With PBE, we obtain for Pd₅In₃ (Pbam) (biaxially strained by -1% in the (010) plane) an electronic DOS in a window of about ±0.4 eV centered on the Fermi energy of 0.339 states/eV per atom, a strain-induced change in total energy of 2.079 meV atom⁻¹ and a direction-averaged in-plane stress σ_ip (positive for tension) of -1.993 GPa.
Calculations on Ta₃FeS₆ (P6₃22) with AM05 yield an electronic DOS in a window of about ±0.4 eV centered on the Fermi energy of 0.383 states/eV per atom, an electron spin polarization in an energy window around E_F of 1.09 % and a maximum spin magnetic moment on a single atom of 0.283 μB.
With PBE+D3(BJ), we obtain for Hf₄SSe₅Te₂ (Pm) (lattice parameters set to Mo₄SSe₅Te₂ values) an electronic DOS in a window of about ±0.4 eV centered on the Fermi energy of 0.588 states/eV per atom.
With PBEsol, we obtain for SiC (C2/m) an electronic DOS in a window of about ±0.4 eV centered on the Fermi energy of 0.072 states/eV per atom.
Calculations on Mo3Sb7 (Im-3m) (at 1 GPa) with AM05 (remark: doubtful) yield an electronic DOS in a window of about ±0.4 eV centered on the Fermi energy of 0.719 states/eV per atom.
With r2SCAN, we obtain for Hf₅NbN₆ (P3̄m1) (biaxially strained by -1% in the (0001) plane) an electronic DOS in a window of about ±0.4 eV centered on the Fermi energy of 0.301 states/eV per atom, a strain-induced change in total energy of 3.873 meV atom⁻¹ and a direction-averaged in-plane stress σ_ip (positive for tension) of -5.115 GPa.
Calculations on Li₃FeN₂ (Ibam) ([001], [100] shear strain component = +5.4%) with rSCAN yield an electronic DOS in a window of about ±0.4 eV centered on the Fermi energy of 0.385 states/eV per atom, an electron spin polarization in an energy window around E_F of 44.70 % and a maximum spin magnetic moment on a single atom of 1.994 μB.
Calculations on Fe₃TlSe₃ (P6₃/m) (opposite spins on successive (0001) layers) with PBE yield an electronic DOS in a window of about ±0.4 eV centered on the Fermi energy of 0.840 states/eV per atom, a maximum spin magnetic moment on a single atom of 2.187 μB and a total energy with respect to the ferromagnetically initialised solution of 107.9 meV per Fe atom.
With LAK, we obtain for Ta3AlC2 (P63/mmc) (+1.5% biaxial strain in the (10-10) plane) an electronic DOS in a window of about ±0.4 eV centered on the Fermi energy of 0.165 states/eV per atom.
With LDA, we obtain for TaReAl₁₀ (P312) an electronic DOS in a window of about ±0.4 eV centered on the Fermi energy of 0.200 states/eV per atom.
With rev-vdW-DF2, we obtain for PbHfCSn (P3m1) an electronic DOS in a window of about ±0.4 eV centered on the Fermi energy of 0.443 states/eV per atom.
Calculations on LiV2O4 (Fd-3m) with LDA yield an electronic DOS in a window of about ±0.4 eV centered on the Fermi energy of 0.678 states/eV per atom, an electron spin polarization in an energy window around E_F of 55.45 % and a maximum spin magnetic moment on a single atom of 0.987 μB.
With r²SCAN+D3(BJ), we obtain for Td-WTe₂ an electronic DOS in a window of about ±0.4 eV centered on the Fermi energy of 0.245 states/eV per atom.
With PBE, we obtain for IrPt3Ni4Si8 (Pm) (+1.6% uniaxial strain along [100]) an electronic DOS in a window of about ±0.4 eV centered on the Fermi energy of 0.281 states/eV per atom.
With PBE+rVV10L, we obtain for Cu₂NiSe₃ (P6̄m2) an electronic DOS in a window of about ±0.4 eV centered on the Fermi energy of 0.661 states/eV per atom, an electron spin polarization in an energy window around E_F of -15.84 % and a maximum spin magnetic moment on a single atom of 0.432 μB.
Calculations on ZrNb5N6 (C2/m) with LDA (VWN) yield an electronic DOS in a window of about ±0.4 eV centered on the Fermi energy of 0.401 states/eV per atom.
With WC, we obtain for Al₄HfZrC₅ (R3m) an electronic DOS in a window of about ±0.4 eV centered on the Fermi energy of 0.154 states/eV per atom.
Calculations on HfW5N6 (P-31m) with r²SCAN+SOC yield an electronic DOS in a window of about ±0.4 eV centered on the Fermi energy of 0.415 states/eV per atom.
With PBE, we obtain for CoNiSi4 (I41/amd) an electronic DOS in a window of about ±0.4 eV centered on the Fermi energy of 0.188 states/eV per atom.
With PBE, we obtain for CoWP (Pnma) (+2.4% biaxial strain in the (001) plane, other dimensions held) an electronic DOS in a window of about ±0.4 eV centered on the Fermi energy of 0.648 states/eV per atom, a strain-induced change in total energy of 24.48 meV atom⁻¹ and a direction-averaged in-plane stress σ_ip (positive for tension) of 12.68 GPa.
With PBE+D3(BJ), we obtain for MoTaS₃Se (P6̄m2) (remark: doubtful: the average over energy may be far from the value at the Fermi level itself, and can even change the other way) an electronic DOS in a window of about ±0.4 eV centered on the Fermi energy of 0.337 states/eV per atom.
With PBE, we obtain for Ba2LaCu3O7 (Pmmm) (-1% uniaxial strain along [001]) (remark: doubtful) an electronic DOS in a window of about ±0.4 eV centered on the Fermi energy of 0.385 states/eV per atom.
Calculations on NbC (P63mc) with PBEsol yield an electronic DOS in a window of about ±0.4 eV centered on the Fermi energy of 0.516 states/eV per atom.
Calculations on Zr2Mo5CrN8 (P2/m) (+1.2% biaxial strain in the (001) plane) with PBEsol yield an electronic DOS in a window of about ±0.4 eV centered on the Fermi energy of 0.467 states/eV per atom, a strain-induced change in total energy of 5.618 meV atom⁻¹ and a direction-averaged in-plane stress σ_ip (positive for tension) of 7.462 GPa.
With PBEsol, we obtain for CaCdPt5Zn5 (P3m1) an electronic DOS in a window of about ±0.4 eV centered on the Fermi energy of 0.418 states/eV per atom.
With PBEsol, we obtain for MnP-type FeP (Pnma) (remark: doubtful: the average over energy may be far from the value at the Fermi level itself, and can even change the other way) an electronic DOS in a window of about ±0.4 eV centered on the Fermi energy of 0.460 states/eV per atom.
With RPBE, we obtain for HfTi₃Si₄ (Pm) an electronic DOS in a window of about ±0.4 eV centered on the Fermi energy of 0.387 states/eV per atom.
Calculations on FeCoB₂ (Cc) with r2SCAN yield an electronic DOS in a window of about ±0.4 eV centered on the Fermi energy of 0.518 states/eV per atom, an electron spin polarization in an energy window around E_F of -43.66 % and a maximum spin magnetic moment on a single atom of 1.684 μB.
With PBEsol, we obtain for W3Ti4MoSi8 (Pm) an electronic DOS in a window of about ±0.4 eV centered on the Fermi energy of 0.625 states/eV per atom.
Calculations on Zr₂SSe₂Te (P3m1) ([11̄00] axis strained by +2%, remaining dimensions unchanged) with PBE+D3(BJ) yield an electronic DOS in a window of about ±0.4 eV centered on the Fermi energy of 0.443 states/eV per atom, a strain-induced change in total energy of 2.873 meV atom⁻¹ and a uniaxial stress σ (positive in tension) of 1.945 GPa.
With PBE, we obtain for Ni2Ge (Pnma) (+2.25% shear strain between [010] and [001]) (remark: doubtful: the average over energy may be far from the value at the Fermi level itself, and can even change the other way) an electronic DOS in a window of about ±0.4 eV centered on the Fermi energy of 0.490 states/eV per atom.
Calculations on RuPtAgAl (F4̄3m) with r2SCAN yield an electronic DOS in a window of about ±0.4 eV centered on the Fermi energy of 0.785 states/eV per atom.